r2SCAN+rVV10 run on K₂LiNbS₄ (P1̄) finished: mean Bader charge on potassium atoms = 0.84 e, mean Bader charge on lithium atoms = 0.89 e, mean Bader charge on niobium atoms = 1.92 e, mean Bader charge on sulfur atoms = -1.12 e